First-principles data

| Compound | Symmetry | Case | Theory | Result |
|---|---|---|---|---|
| TaWO4 | P-421m | -1.5% uniaxial strain parallel to [100] | DFT (r2SCAN) | lattice constant c 5.707 Å; density 10.32 g/cm³; mean distance to the nearest neighbour 1.992 Å; shortest distance from O to its first shell of neighbours 1.939 Å; longest distance from O to its first shell of neighbours 2.105 Å; mean transverse strain 0.608 % |
| SiGe2C | P-4m2 | +1% uniaxial strain parallel to [100] | DFT (PBEsol) | lattice constant c 5.145 Å; density 4.666 g/cm³; mean distance to the nearest neighbour 2.149 Å; shortest distance from Ge to its first shell of neighbours 2.084 Å; longest distance from Ge to its first shell of neighbours 2.333 Å; mean transverse strain -0.240 % |